Simulation summary

Task: estimate the r2SCAN+rVV10 result for a 2-atom Cu cluster on Si0.5Ge0.5(100)-(2×1), with one H on each dimer atom (lowest flat-lying form).
Answer: shortest Cu-Cu distance in the cluster 2.28 Å, shortest distance to a surface H atom 1.75 Å, net Bader charge of the cluster -0.05 e, cluster net spin magnetic moment from Hirshfeld analysis 0.0 μB and cluster–support adhesion energy, E_adh (gas-phase cluster fixed in the adsorbed geometry as reference, positive for binding) 2.86 eV

Q: What does r2SCAN+rVV10 give for a cluster of 2 Cu atoms on the 2×1-reconstructed Si(100) surface with one Cl adsorbed on each dimer atom (lowest heaped or upright form)?
A: The shortest Cu-Cu distance in the cluster is 2.23 Å, the shortest distance to a surface Cl atom is 2.28 Å, the net Bader charge of the cluster is 0.24 e, the cluster net spin magnetic moment from Hirshfeld analysis is 0.0 μB and the cluster–support adhesion energy, E_adh (gas-phase cluster fixed in the adsorbed geometry as reference, positive for binding) is 0.98 eV.

Q: What does r2SCAN+rVV10 give for an adsorbed Cu5 cluster on the basal plane of monolayer 1T-HfS2 (lowest flat-lying form) (remark: the flat form isn't level)?
A: The shortest Cu-Cu distance in the cluster is 2.33 Å, the shortest distance to a surface S atom is 2.18 Å, the net Bader charge of the cluster is 1.17 e, the cluster net spin magnetic moment from Hirshfeld analysis is 0.0 μB and the cluster–support adhesion energy, E_adh (gas-phase cluster fixed in the adsorbed geometry as reference, positive for binding) is 4.72 eV.

Task: estimate the r2SCAN+rVV10 result for a 2-atom Cu cluster on bare C54-TiSi2(001) (lowest form found, including any reaction with the surface) (remark: it reacts with the surface, and a lower structure may well be missing; the thin slab distorts; the surface is metastable, as it has a lower form).
Answer: shortest Cu-Cu distance in the cluster 2.51 Å, shortest distance to a surface Si atom 2.20 Å, net Bader charge of the cluster -0.92 e, cluster net spin magnetic moment from Hirshfeld analysis 0.0 μB and cluster–support adhesion energy, E_adh (gas-phase cluster fixed in the adsorbed geometry as reference, positive for binding) 6.27 eV

Task: estimate the r2SCAN+rVV10 result for Cu_6 cluster on TiN(111) with F at 100% of the next-layer N sites (lowest heaped or upright form) (remark: an idealized termination).
Answer: shortest Cu-Cu distance in the cluster 2.27 Å, shortest distance to a surface F atom 2.04 Å, net Bader charge of the cluster 0.32 e, cluster net spin magnetic moment from Hirshfeld analysis 0.0 μB and cluster–support adhesion energy, E_adh (gas-phase cluster fixed in the adsorbed geometry as reference, positive for binding) 1.00 eV

Q: What does r2SCAN+rVV10 give for a 5-atom Cu cluster on α-cristobalite SiO2(101) with 4.9 Si-H per nm² (lowest heaped or upright form)?
A: The shortest Cu-Cu distance in the cluster is 2.32 Å, the shortest distance to a surface H atom is 1.53 Å, the net Bader charge of the cluster is 0.00 e, the cluster net spin magnetic moment from Hirshfeld analysis is 0.7 μB and the cluster–support adhesion energy, E_adh (gas-phase cluster fixed in the adsorbed geometry as reference, positive for binding) is 2.04 eV.

Q: What does r2SCAN+rVV10 give for a 5-atom Cu cluster on bare InP(110) (lowest heaped or upright form) (remark: may include a change of the surface itself; an atom lies within the surface)?
A: The shortest Cu-Cu distance in the cluster is 2.29 Å, the shortest distance to a surface P atom is 2.19 Å, the net Bader charge of the cluster is 0.47 e, the cluster net spin magnetic moment from Hirshfeld analysis is 0.0 μB and the cluster–support adhesion energy, E_adh (gas-phase cluster fixed in the adsorbed geometry as reference, positive for binding) is 9.45 eV.

Q: What does r2SCAN+rVV10 give for the Cu cluster of 5 atoms on β-Si3N4(10-10) carrying 4.5 NH2/nm² and 4.5 NH/nm² (lowest flat-lying form)?
A: The shortest Cu-Cu distance in the cluster is 2.31 Å, the shortest distance to a surface N atom is 1.97 Å, the net Bader charge of the cluster is -0.12 e, the cluster net spin magnetic moment from Hirshfeld analysis is 0.8 μB and the cluster–support adhesion energy, E_adh (gas-phase cluster fixed in the adsorbed geometry as reference, positive for binding) is 3.44 eV.

Task: estimate the r2SCAN+rVV10 result for Cu5 on F-terminated α-Al2O3(0001) (bridging F density 15.3 nm⁻²) (lowest flat-lying form) (remark: the program warned about an electronic state).
Answer: shortest Cu-Cu distance in the cluster 2.29 Å, shortest distance to a surface F atom 2.86 Å, net Bader charge of the cluster 0.10 e, cluster net spin magnetic moment from Hirshfeld analysis 0.8 μB and cluster–support adhesion energy, E_adh (gas-phase cluster fixed in the adsorbed geometry as reference, positive for binding) 0.49 eV

Task: estimate the r2SCAN+rVV10 result for Cu_3 on Mo(110)-(2×1)-O (0.5 ML, threefold hollow sites) (lowest heaped or upright form).
Answer: shortest Cu-Cu distance in the cluster 2.29 Å, shortest distance to a surface O atom 1.93 Å, net Bader charge of the cluster 0.51 e, cluster net spin magnetic moment from Hirshfeld analysis 0.0 μB and cluster–support adhesion energy, E_adh (gas-phase cluster fixed in the adsorbed geometry as reference, positive for binding) 4.70 eV

Task: estimate the r2SCAN+rVV10 result for Cu(111)-supported Cu2 cluster (lowest flat-lying form).
Answer: shortest Cu-Cu distance in the cluster 2.43 Å, shortest distance to a surface Cu atom 2.36 Å, net Bader charge of the cluster 0.05 e, cluster net spin magnetic moment from Hirshfeld analysis 0.0 μB and cluster–support adhesion energy, E_adh (gas-phase cluster fixed in the adsorbed geometry as reference, positive for binding) 4.55 eV

Task: estimate the r2SCAN+rVV10 result for a supported Cu_6 cluster on a single layer of WS2 (lowest flat-lying form) (remark: the flat form isn't level).
Answer: shortest Cu-Cu distance in the cluster 2.35 Å, shortest distance to a surface S atom 2.24 Å, net Bader charge of the cluster 0.62 e, cluster net spin magnetic moment from Hirshfeld analysis 0.0 μB and cluster–support adhesion energy, E_adh (gas-phase cluster fixed in the adsorbed geometry as reference, positive for binding) 3.20 eV